With rVV10, we obtain for CdIn₂F₄ (space group I4/mmm, no. 139) (ε_biax = +3.6% in the (001) plane) (remark: without LO-TO splitting) a highest phonon wavenumber at q = 0 (without LO–TO splitting) of 338 cm^-1.